{"formula": "Al₃Ru₂", "sg": "I4/mmm, No. 139", "case": "randomly placed Al vacancies, 12.0 defects per 100 lattice sites, i.e. 20% of the Al sublattice", "xc": "DFT-PBEsol", "remark": "the lattice partly rebuilt itself on relaxing; a cell changed shape, which a film might not allow; not fully relaxed", "typical nearest-neighbour Ru–Ru separation [Å]": 2.77, "typical separation of Ru from its nearest Al neighbour [Å]": 2.48, "typical nearest-neighbour Al–Al separation [Å]": 2.64}